First-principles data

| formula | symmetry | case | functional | result |
|---|---|---|---|---|
| MgZr2Rh3 | P4/mmm | on the lattice of MgTi2Rh3 | optB88-vdW | average DOS within approximately ±0.2 eV of the Fermi level 0.630 states/eV per atom |
| Sr2BaGa | P4mm | - | hybrid DFT (HSE06) | average DOS within approximately ±0.2 eV of the Fermi level 0.578 states/eV per atom; avg. Fermi velocity vF 3.631 10⁵ m/s; Voigt–Reuss–Hill shear modulus 11.24 GPa; VRH Young's modulus 27.27 GPa; second-order elastic constant C11 34.33 GPa; second-order elastic constant C12 5.96 GPa |
| tetragonal Zn6YSb | P4/mmm | - | DFT (PBEsol) | average DOS within approximately ±0.2 eV of the Fermi level 0.452 states/eV per atom |
| Hf2S | P63/mmc | +2.4% uniaxial strain along [11-20], other dimensions held | DFT (LDA) | average DOS within approximately ±0.2 eV of the Fermi level 0.432 states/eV per atom; E(ε) − E(0) 6.424 meV atom⁻¹; stress along the uniaxial loading direction (positive for tension) 4.914 GPa |
| rhombohedral SnZnTe2 | R-3m | - | DFT (r2SCAN) | average DOS within approximately ±0.2 eV of the Fermi level 0.167 states/eV per atom |
| tetragonal NiLuSiN | P4/nmm | - | hybrid DFT (HSE06) | average DOS within approximately ±0.2 eV of the Fermi level 0.225 states/eV per atom |
| ZnTl2SnSb4 | I-42m | - | DFT (r2SCAN) | average DOS within approximately ±0.2 eV of the Fermi level 0.039 states/eV per atom |
| PtNi3Si2 | P4mm | - | MS2 | average DOS within approximately ±0.2 eV of the Fermi level 0.202 states/eV per atom |
| orthorhombic Zr2Ta | Cmmm | - | DFT (r2SCAN) | average DOS within approximately ±0.2 eV of the Fermi level 1.707 states/eV per atom; direction-averaged ωp 5.463 eV; product of resistivity and electron mean free path, averaged over directions 6.422 10⁻¹⁶ Ω m² |
| hexagonal ZnBaSi | P63/mmc | - | DFT (r2SCAN) | average DOS within approximately ±0.2 eV of the Fermi level 0.230 states/eV per atom; direction-averaged ωp 2.067 eV; ħω_p,ab 2.370 eV; c-axis Drude plasma frequency 1.262 eV; product of resistivity and electron mean free path, averaged over directions 57.00 10⁻¹⁶ Ω m²; ρλ figure of merit for basal-plane transport 45.53 10⁻¹⁶ Ω m² |
| SrMgInAl2 | Imm2 | - | DFT (PBEsol) | average DOS within approximately ±0.2 eV of the Fermi level 0.267 states/eV per atom; Voigt–Reuss–Hill shear modulus 34.06 GPa; VRH Young's modulus 82.75 GPa; direction-averaged ωp 4.140 eV; product of resistivity and electron mean free path, averaged over directions 22.35 10⁻¹⁶ Ω m²; Poisson's ratio from the Hill-averaged bulk and shear moduli 0.215 |
| rhombohedral SnCoLa2 | R3m | -1.6% isotropic strain within the (11-20) plane | DFT (LDA) | average DOS within approximately ±0.2 eV of the Fermi level 0.894 states/eV per atom; avg. Fermi velocity vF 2.532 10⁵ m/s; E(ε) − E(0) 2.376 meV atom⁻¹; mean in-plane stress (negative in compression) -1.053 GPa |
| orthorhombic RhHf | Pmma | - | WC | average DOS within approximately ±0.2 eV of the Fermi level 0.797 states/eV per atom; avg. Fermi velocity vF 4.808 10⁵ m/s |
| tetragonal ZnSr2Ba2 | P4/mmm | - | DFT (r2SCAN) | average DOS within approximately ±0.2 eV of the Fermi level 1.228 states/eV per atom; direction-averaged ωp 2.254 eV; ħω_p,ab 2.194 eV; c-axis Drude plasma frequency 2.369 eV; product of resistivity and electron mean free path, averaged over directions 31.82 10⁻¹⁶ Ω m²; ρλ figure of merit for basal-plane transport 35.62 10⁻¹⁶ Ω m² |
| tetragonal Pd5ZnAs | P4/mmm | at the lattice parameters of MgPd5As | DFT (PBEsol) | average DOS within approximately ±0.2 eV of the Fermi level 0.444 states/eV per atom |
| rhombohedral CGeSi6 | R3m | - | LAK | average DOS within approximately ±0.2 eV of the Fermi level 0.020 states/eV per atom |